Calculated properties

compound  case  theory  remark  result
amorphous SiO₂ film surface with an areal OH density of 4.1/nm²  reaction O-H* + Hf(OtBu)4 → O-Hf(OtBu)3* + tBuOH (Hf(OtBu)4 = tetrakis(tert-butoxo)hafnium) at a full inhibitor layer of acetic acid (bound by AcOH + OH* → C2H3O2* + H2O; 3.4 per nm²), less one molecule per cell,, 1.45 nm² cell, gas at 10 Pa  transition-state theory on optB88-vdW//r2SCAN+rVV10  not checked against measurements; an unconfirmed saddle; one patch of a glass that a learned potential made; the slab has a lower form; with estimated vibrations  Arrhenius activation energy referenced to the adsorbed state at 250 °C 0.20 eV; base-10 logarithm of the unimolecular rate constant from the adsorbed state in s⁻¹ at 250 °C 11.1; log10 of the reverse rate constant in s⁻¹ at 250 °C 7.8; log10 of the reaction probability at 250 °C 0.0
Ru(0001), with a quarter layer of O in hcp hollows (2×2)  reaction H2 → H* + H* (on the surface's metal atoms), 1.01 nm² cell, gas at 10 Pa  transition-state theory on optB88-vdW//r2SCAN+rVV10  r2SCAN+rVV10 missed its lab check on barriers  Arrhenius activation energy referenced to the adsorbed state at 250 °C 0.08 eV; base-10 logarithm of the unimolecular rate constant from the adsorbed state in s⁻¹ at 250 °C 12.1; log10 of the reverse rate constant in s⁻¹ at 250 °C 11.5; log10 of the reaction probability at 250 °C 0.0
bare W(110) slab  reaction Mo(MeCp)(CO)2(NO) → O* + C8H7MoNO2* (Mo(MeCp)(CO)2(NO) = dicarbonyl(methylcyclopentadienyl)(nitrosyl)molybdenum) at a full inhibitor layer of acetic acid (bound by AcOH → C2H3O2* + ½ H2; 7.4 per nm²), less one molecule per cell,, 1.48 nm² cell, gas at 10 Pa  transition-state theory on optB88-vdW//r2SCAN+rVV10  not checked against measurements; with estimated vibrations  Arrhenius activation energy referenced to the adsorbed state at 250 °C 1.58 eV; base-10 logarithm of the unimolecular rate constant from the adsorbed state in s⁻¹ at 250 °C -6.4; log10 of the reaction probability at 250 °C -19.4
a-Si₃N₄ with an areal density of 4.3 per nm² for NH₂ and 4.3 per nm² for NH  reaction Ru(tmm)(CO)3 → Ru(tmm)(CO)2* + CO (Ru(tmm)(CO)3 = tricarbonyl(trimethylenemethane)ruthenium) at a full inhibitor layer of butylamine (bound by BuNH2 → C4H11N*; 1.7 per nm²), less one molecule per cell,, 1.16 nm² cell, gas at 10 Pa  transition-state theory on ωB97M-V//r2SCAN+rVV10  not checked against measurements; a lower path may exist; an unconfirmed saddle; its edge-sharing tetrahedra may be unusually reactive; one patch of a glass that a learned potential made; other bonds change too; the slab has a lower form; the top may be a constrained point on the way into the layer; with estimated vibrations  Arrhenius activation energy referenced to the adsorbed state at 250 °C 1.55 eV; base-10 logarithm of the unimolecular rate constant from the adsorbed state in s⁻¹ at 250 °C -1.6; log10 of the reverse rate constant in s⁻¹ at 250 °C 2.4; log10 of the reaction probability at 250 °C -12.4
amorphous HfO₂ film surface with an areal OH density of 6.7/nm²  reaction O-H* + Hf(NEtMe)4 → O-Hf(NEtMe)3* + HNEtMe (Hf(NEtMe)4 = tetrakis(ethylmethylamido)hafnium) at a full inhibitor layer of acetylacetone (enol) (bound by Hacac + OH* → C5H7O2* + H2O; 3.3 per nm²), 1.19 nm² cell, gas at 10 Pa  transition-state theory on ωB97M-V//r2SCAN+rVV10  not checked against measurements; a surface atom is drawn up, over an unknown barrier; an unconfirmed saddle; crowded by its periodic images; one patch of a glass that a learned potential made; with estimated vibrations  Arrhenius activation energy referenced to the adsorbed state at 250 °C 1.86 eV; base-10 logarithm of the unimolecular rate constant from the adsorbed state in s⁻¹ at 250 °C -8.6